DFT results

Compound	Symmetry	System	Theory	Remark	²⁹Si isotropic hyperfine coupling constant [MHz]	Anisotropic HF interaction constant b for ²⁹Si (defined by A∥ = a + 2b) [MHz]
diamond cubic Si	Fd-3m	interstitial Re, charge -1, spin 1, about Td symmetry, nucleus: Si with 4 Si at 2.35 to 2.36 Å, 5.94 Å from the atom with the most spin, mean of 12 alike	r2SCAN on HSE06 geometries	sensitive to the k-mesh; the isotropic part lacks core polarization	-8.23	-0.43